First-principles data

Task: estimate the DFT-r2SCAN result for Ba$_{2}$N$_{2}$O$_{12}$Si$_{6}$Sr [P$\bar{3}$].
Answer: rms displacement of Ba along c at 298 K 0.083 angstrom, Ba RMS displacement ⊥ c at 298 K 0.100 angstrom, rms displacement of Sr along c at 298 K 0.104 angstrom, Sr RMS displacement ⊥ c at 298 K 0.087 angstrom, rms displacement of Si along c at 298 K 0.073 angstrom and Si RMS displacement ⊥ c at 298 K 0.065 angstrom

Task: estimate the r2SCAN+rVV10 result for GeInTe$_{3}$ [R$\bar{3}$].
Answer: rms displacement of In along c at 298 K 0.169 angstrom, In RMS displacement ⊥ c at 298 K 0.120 angstrom, rms displacement of Ge along c at 298 K 0.146 angstrom, Ge RMS displacement ⊥ c at 298 K 0.103 angstrom, rms displacement of Te along c at 298 K 0.139 angstrom and Te RMS displacement ⊥ c at 298 K 0.114 angstrom

Task: estimate the r2SCAN+U+rVV10 result for γ-FeO(OH) [Cmc21].
Answer: rms displacement u$_{rms}$ of Fe along [100] at T = 298 K 0.070 angstrom, r.m.s. amplitude of vibration of iron parallel to the b axis at 298 K 0.081 angstrom, rms displacement of Fe along c at 298 K 0.064 angstrom, rms displacement u$_{rms}$ of O along [100] at T = 298 K 0.082 angstrom, r.m.s. amplitude of vibration of oxygen parallel to the b axis at 298 K 0.083 angstrom and rms displacement of O along c at 298 K 0.078 angstrom

Q: What does DFT-r2SCAN give for FeCoAl12 [Amm2]?
A: The rms displacement u$_{rms}$ of Fe along [100] at T = 298 K is 0.068 angstrom, the r.m.s. amplitude of vibration of iron parallel to the b axis at 298 K is 0.068 angstrom, the rms displacement of Fe along c at 298 K is 0.063 angstrom, the rms displacement u$_{rms}$ of Co along [100] at T = 298 K is 0.071 angstrom, the r.m.s. amplitude of vibration of cobalt parallel to the b axis at 298 K is 0.072 angstrom and the rms displacement of Co along c at 298 K is 0.068 angstrom.

Q: What does DFT-r2SCAN give for As$_{2}$O$_{5}$ [P2$_{1}$2$_{1}$2$_{1}$]?
A: The rms displacement u$_{rms}$ of As along [100] at T = 298 K is 0.059 angstrom, the r.m.s. amplitude of vibration of arsenic parallel to the b axis at 298 K is 0.063 angstrom, the rms displacement of As along c at 298 K is 0.062 angstrom, the rms displacement u$_{rms}$ of O along [100] at T = 298 K is 0.094 angstrom, the r.m.s. amplitude of vibration of oxygen parallel to the b axis at 298 K is 0.081 angstrom and the rms displacement of O along c at 298 K is 0.090 angstrom.

Task: estimate the DFT-r2SCAN result for Ag$_{2}$AlF$_{5}$ [Immm].
Answer: rms displacement u$_{rms}$ of Ag along [100] at T = 298 K 0.111 angstrom, r.m.s. amplitude of vibration of silver parallel to the b axis at 298 K 0.126 angstrom, rms displacement of Ag along c at 298 K 0.134 angstrom, rms displacement u$_{rms}$ of Al along [100] at T = 298 K 0.078 angstrom, r.m.s. amplitude of vibration of aluminum parallel to the b axis at 298 K 0.092 angstrom and rms displacement of Al along c at 298 K 0.102 angstrom

Q: What does r2SCAN+U give for Li2NiO2 [Immm]?
A: The rms displacement u$_{rms}$ of O along [100] at T = 298 K is 0.065 angstrom, the r.m.s. amplitude of vibration of oxygen parallel to the b axis at 298 K is 0.090 angstrom and the rms displacement of O along c at 298 K is 0.069 angstrom.

Task: estimate the DFT-r2SCAN result for Cs4Zn3F10 [Cmce].
Answer: rms displacement u$_{rms}$ of F along [100] at T = 298 K 0.136 angstrom, r.m.s. amplitude of vibration of fluorine parallel to the b axis at 298 K 0.135 angstrom and rms displacement of F along c at 298 K 0.150 angstrom

Q: What does r2SCAN+rVV10 give for CdSeTeZn [I2$_{1}$2$_{1}$2$_{1}$]?
A: The rms displacement u$_{rms}$ of Cd along [100] at T = 298 K is 0.138 angstrom, the r.m.s. amplitude of vibration of cadmium parallel to the b axis at 298 K is 0.139 angstrom, the rms displacement of Cd along c at 298 K is 0.143 angstrom, the rms displacement u$_{rms}$ of Zn along [100] at T = 298 K is 0.130 angstrom, the r.m.s. amplitude of vibration of zinc parallel to the b axis at 298 K is 0.130 angstrom and the rms displacement of Zn along c at 298 K is 0.126 angstrom.

Task: estimate the DFT-r2SCAN result for CInNb$_{2}$ MAX phase.
Answer: rms displacement of Nb along c at 298 K 0.054 angstrom, Nb RMS displacement ⊥ c at 298 K 0.056 angstrom, rms displacement of In along c at 298 K 0.062 angstrom, In RMS displacement ⊥ c at 298 K 0.083 angstrom, rms displacement of C along c at 298 K 0.069 angstrom and C RMS displacement ⊥ c at 298 K 0.063 angstrom

Task: estimate the DFT-r2SCAN result for avogadrite (BF$_{4}$K) [Pnma].
Answer: rms displacement u$_{rms}$ of K along [100] at T = 298 K 0.139 angstrom, r.m.s. amplitude of vibration of potassium parallel to the b axis at 298 K 0.184 angstrom, rms displacement of K along c at 298 K 0.150 angstrom, rms displacement u$_{rms}$ of B along [100] at T = 298 K 0.142 angstrom, r.m.s. amplitude of vibration of boron parallel to the b axis at 298 K 0.153 angstrom and rms displacement of B along c at 298 K 0.135 angstrom

Q: What does DFT-r2SCAN give for MgGa2GeO6 [C2/c]?
A: The rms displacement u$_{rms}$ of Ge along [100] at T = 298 K is 0.070 angstrom, the r.m.s. amplitude of vibration of germanium parallel to the b axis at 298 K is 0.071 angstrom, the rms displacement of Ge along c at 298 K is 0.066 angstrom, the rms displacement u$_{rms}$ of O along [100] at T = 298 K is 0.087 angstrom, the r.m.s. amplitude of vibration of oxygen parallel to the b axis at 298 K is 0.087 angstrom and the rms displacement of O along c at 298 K is 0.084 angstrom.

Task: estimate the DFT-r2SCAN result for B$_{2}$BaLaO$_{6}$ [C2/c].
Answer: rms displacement u$_{rms}$ of Ba along [100] at T = 298 K 0.109 angstrom, r.m.s. amplitude of vibration of barium parallel to the b axis at 298 K 0.106 angstrom, rms displacement of Ba along c at 298 K 0.135 angstrom, rms displacement u$_{rms}$ of La along [100] at T = 298 K 0.124 angstrom, r.m.s. amplitude of vibration of lanthanum parallel to the b axis at 298 K 0.097 angstrom and rms displacement of La along c at 298 K 0.091 angstrom

Task: estimate the DFT-r2SCAN result for beta-SV$_{3}$.
Answer: rms displacement of V along c at 298 K 0.063 angstrom, V RMS displacement ⊥ c at 298 K 0.065 angstrom, rms displacement of S along c at 298 K 0.063 angstrom and S RMS displacement ⊥ c at 298 K 0.070 angstrom

Q: What does r2SCAN+U+rVV10 give for Cl$_{9}$Cr$_{2}$Cs$_{3}$ [P6$_{3}$/mmc]?
A: The rms displacement of Cs along c at 298 K is 0.158 angstrom, the Cs RMS displacement ⊥ c at 298 K is 0.148 angstrom, the rms displacement of Cr along c at 298 K is 0.125 angstrom, the Cr RMS displacement ⊥ c at 298 K is 0.122 angstrom, the rms displacement of Cl along c at 298 K is 0.146 angstrom and the Cl RMS displacement ⊥ c at 298 K is 0.143 angstrom.

Q: What does DFT-r2SCAN give for AsNdOZn [P4/nmm]?
A: The rms displacement of O along c at 298 K is 0.093 angstrom and the O RMS displacement ⊥ c at 298 K is 0.076 angstrom.